1. cubic yttrium oxide (Ia-3), Ni_Y, charge -2, spin 1/2, on the Y site with 6 O at a mean 2.28 Å, about C1 symmetry, nucleus: Ni with 3 O at 2.01 to 2.06 Å, part of the defect and with the most spin: r2SCAN on HSE06 geometries (remark: not checked against measurements) nickel-61 quadrupolar coupling constant CQ 32.5 MHz
2. diamond cubic silicon (Fd-3m), (Sn_Si + Ni_i) complex, charge +1, spin 1/2, about Cs symmetry, nucleus: Ni with 5 Si at 2.26 to 2.38 Å and 1 Sn at 2.52 Å, part of the defect and with the most spin: r2SCAN on HSE06 geometries (remark: not checked against measurements; sensitive to the k-mesh) nickel-61 quadrupolar coupling constant CQ 1.27 MHz